First-principles data

Compound	Symmetry	Functional	E_form [eV per atom]
TaPd₆Ag	P4/mmm, No. 123	DFT (r2SCAN)	-0.30
Bi₁₂NiTa₃O₂₈	P1, No. 1	DFT (r2SCAN)	-1.68
Sc₂AsTe	R-3m, No. 166	r2SCAN+rVV10	-1.53
MoAs2O6	Aea2	r2SCAN+rVV10	-1.62